Calculated properties

When monoclinic MgBeZn4S6 [#8] (uniaxially strained by +2% along [100], zero transverse strain) is calculated with r2SCAN meta-GGA, the average electron effective mass is 0.24 mₑ.
We ran HSE06 hybrid DFT on SrLi2Se2 [C2/c] (remark: doubtful) and found that its average electron effective mass is 0.27 mₑ.
We ran rev-vdW-DF2 on orthorhombic GaB3N4 [#44] (at 6 GPa) and found that its average electron effective mass is 0.39 mₑ.
We ran r2SCAN meta-GGA on tetragonal MgAt2 [#122] and found that its average electron effective mass is 0.24 mₑ.
When trigonal MgHg4Zn3S8 [#156] is calculated with DFT (PBEsol), the average electron effective mass is 0.07 mₑ.
We ran TPSS on orthorhombic Y2TaNbO8 [#30] (at 12 GPa) (remark: doubtful) and found that its average electron effective mass is 1.09 mₑ.
We ran rVV10 on triclinic C2H6N10O2 [#2] ((001) in-plane biaxial strain of +2%) (remark: doubtful) and found that its average electron effective mass is 5.14 mₑ.
When trigonal zinc monoxide [#156] (-2.4% [11-20] uniaxial strain) is calculated with r2SCAN meta-GGA, the average electron effective mass is 0.18 mₑ. In the lab, unstrained ZnO (P63mc) shows an electron mass of 0.24 m_e (298 K).